DFT results

* lead hafnium oxide (PbHfO<sub>3</sub>) [#99]: DFT-PBE (remark: doubtful: it includes the strain energy of another functional's geometry) total-energy difference E − E_Pm-3m -10.22 meV per atom
* elemental tin (Sn) [#59]: DFT (LDA) (remark: doubtful: it includes the strain energy of another functional's geometry) total-energy difference E − E_Pm-3m -32.13 meV per atom
* sodium metaniobate (NaNbO<sub>3</sub>) [#161]: SevenNet-0 (machine-learned potential) total-energy difference E − E_Pm-3m -29.59 meV per atom
* cubic PbTiO3 [Pm-3m], started as Pmmm: SevenNet-0 (machine-learned potential) total-energy difference E − E_Pm-3m 0.00 meV per atom
* cubic barium zirconium oxide, input structure: Amm2 (No. 38): SevenNet-l3i5 (machine-learned potential) total-energy difference E − E_Pm-3m 0.00 meV per atom
* strontium tin oxide (SrSnO<sub>3</sub>) [#127]: MACE-MPA-0 (machine-learned potential) total-energy difference E − E_Pm-3m -28.48 meV per atom
* cubic perovskite lead(II) zirconate, input space group Pmmm, No. 47: DFT-r2SCAN total-energy difference E − E_Pm-3m 0.00 meV per atom
* caesium lead bromide (CsPbBr<sub>3</sub>) [#38]: WC (remark: doubtful: it includes the strain energy of another functional's geometry) total-energy difference E − E_Pm-3m -9.31 meV per atom
* lithium metaniobate (LiNbO<sub>3</sub>) [#62]: DFT-r2SCAN (remark: doubtful: it includes the strain energy of another functional's geometry) total-energy difference E − E_Pm-3m -158.4 meV per atom
* LaGaO3 [I4/mcm]: SevenNet-l3i5 (machine-learned potential) total-energy difference E − E_Pm-3m -46.67 meV per atom
* rhombohedral Sb [R-3m]: SevenNet-0 (machine-learned potential) total-energy difference E − E_Pm-3m -36.29 meV per atom
* YAlO3 [R-3c]: AM05 (remark: doubtful: it includes the strain energy of another functional's geometry) total-energy difference E − E_Pm-3m -104.2 meV per atom
* strontium titanium trioxide (SrTiO<sub>3</sub>) [#99]: DFT-PBE total-energy difference E − E_Pm-3m -1.13 meV per atom
* caesium lead chloride (CsPbCl<sub>3</sub>) [#62]: PBE+D3 total-energy difference E − E_Pm-3m 7.48 meV per atom
* elemental bismuth (Bi) [#194]: DFT-r2SCAN (remark: doubtful: it includes the strain energy of another functional's geometry) total-energy difference E − E_Pm-3m 174.3 meV per atom
* TaRu<sub>3</sub> [#166]: DFT (LDA) (remark: doubtful: it includes the strain energy of another functional's geometry) total-energy difference E − E_Pm-3m -2.18 meV per atom